HISS run on 4H-SiC [P63mc], Sc on Si's site next to interstitial H, on the quasi-cubic site of Si, net spin 1 μB at charge -1 and 0 μB at charge -2, in a metastable form at charge -1 (remark: one charge is never the lowest (negative U)) finished: ΔQ (-1/-2) = 1.60 amu^½ Å, max. atomic displacement, -1/-2 = 0.40 Å